Computed values

pristine α-Al2O3(0001), O atom (bonded to C, and to Al of the surface; O-C 1.17 Å, O-surface Al 2.05 Å; one of 2 alike) of intact adsorbed dicobalt hexacarbonyl tert-butylacetylene, θ = 0.73 nm⁻²; PBEsol ΔSCF on r2SCAN+rVV10 geometries (remark: not checked against measurements; a bond of the surface opens; less sure, as electrons probably drifted into a level that the hole pulls down); core-level O 1s binding-energy shift (relative to O bonded to C in gaseous CCTBA): 0.18 eV
a-InGaO (In:Ga = 1:5), O atom (neighbours Ga at 1.84 Å (which has 4 O), Ga at 1.84 Å (4 O), Ga at 1.96 Å (5 O); 2.37 Å from the defect) at an O vacancy (charge +2; the missing O was bonded to 3 Ga; nearest metals Ga at 2.1 Å, Ga at 2.3 Å, Ga at 2.7 Å, Ga at 2.7 Å and Ga at 3.8 Å); r2SCAN ΔSCF (remark: not checked against measurements; a learned potential made the glass; without the cell's charged background, about 0.2 eV higher per unit of positive charge); core-level O 1s binding-energy shift (relative to its element's mean in the defect-free film): 0.56 eV